First-principles data

cubic perovskite F3NiTl by r2SCAN+U fit to orders => spin-wave bandwidth from exchange constants fitted to magnetic orderings 57 meV, Curie-Weiss temperature from energy mapping -241 K, spin-wave velocity vsw from exchange constants fitted to different magnetic orders 20.6 km/s, Néel temperature in the mean-field approximation from a fit to the energies of magnetic configurations 224 K
intermetallic Ta3VCoOs3 (space group R-3m) by r²SCAN => bulk modulus 270 GPa
potassium thallium selenide (KTlSe2) (space group I-4m2) by r2SCAN+rVV10 => formation enthalpy -0.76 eV atom⁻¹
scandium zirconium silicide (ScZrSi2) (space group Pmn2_1) by r²SCAN => formation enthalpy -0.91 eV atom⁻¹
chalcopyrite CGSe, temperature: 300, doping: 20 by r2SCAN with spin-orbit coupling => doping-optimized n-type power factor at 300 K for a 10 fs scattering time 1.1 μW/(cm K²), maximum n-type power factor along the best axis at 300 K (τ = 10 fs) 1.1 μW/(cm K²), inertial (conductivity) effective mass at 300 K with 10²⁰ holes/cm³ 0.80 m0, (S²σ)_max for hole doping (CRTA, τ = 10 fs, T = 300 K) 10.5 μW/(cm K²), best-axis power factor S²σ at optimal hole doping at 300 K for a relaxation time of 10 fs 11.5 μW/(cm K²)
F4O4Si3 (space group I4/mcm) by r²SCAN => volume per atom 16.2 Å3/atom
scandium nickel germanide (Sc2Ni2Ge) (space group P4/mbm) by r²SCAN => net spin moment 0.00 μB per atom
palladium fluoride (Pd2F5) (space group C222_1) by a study of an altermagnet's splitting in HSE06 (with r2SCAN's k-mesh correction) => average altermagnetic spin splitting (HSE06) 0.050 eV
C2Mn5Si (space group Cmcm) by r²SCAN => max. atomic moment 2.62 Bohr magnetons, net magnetization 1.70 T, abs(P(EF)) 24 %, FM stabilisation energy against the most favourable competing order 34.7 meV per magnetic atom
rock-salt magnesium selenide by r2SCAN+rVV10 => volume per atom 20.3 Å3/atom
rhombohedral boron monosulfide by r2SCAN+rVV10 => theoretical density 2.59 g cm⁻³, atomisation energy per atom 5.18 eV atom⁻¹
intermetallic LaCoNi4 (space group Cmmm) by r²SCAN => net spin moment 0.54 μB per atom
sodium samarium niobium oxide (Na5Sm2NbO8) (space group P2/m) by HSE06 => volume per atom 13.6 Å3/atom
F4GeI4Sn (space group Cmmm) by r2SCAN+rVV10 => theoretical density 4.79 g cm⁻³, energy relative to competing phases 116 meV/atom, atomisation energy per atom 3.09 eV atom⁻¹
strontium calcium tin sulfide (Sr2CaSnS4) (space group P2/m) by r2SCAN+rVV10 => volume per atom 25.6 Å3/atom
CuLi10O8 (space group P1) by r²SCAN => max. atomic moment 0.57 Bohr magnetons, net magnetization 0.00 T, FM stabilisation energy against the most favourable competing order -50.3 meV per magnetic atom